Calculated properties

formula; symmetry; case; functional; remark; result
clausthalite (lead monoselenide); -; v_Se; DFT-HSE06; further charges may be stable; "charge-state transition level (0/+2) referenced to the VBM 0.49 eV; charge-state transition level (0/+2) under the CBM 0.23 eV"
LaInGeS4; P2_1, No. 4; v_Ge; DFT-HSE06; -; "charge-state transition level (+2/+4) referenced to the VBM 0.26 eV; charge-state transition level (+2/+4) under the CBM 1.91 eV; charge-state transition level (−2/−1) referenced to the VBM 0.50 eV"